First-principles data

We ran r2SCAN on Ba on the Al site in InAl₃As₄ (space group P4̄3m) (chemically ordered alloy) and found that its distance from the Ba atom to its nearest neighbour, As (charge 0) is 2.96 Å, its displacement of the Ba atom from the lattice site (charge 0) is 0.80 Å, its distance from the Ba atom to its nearest neighbour, As (charge -1) is 3.01 Å and its displacement of the Ba atom from the lattice site (charge -1) is 0.64 Å.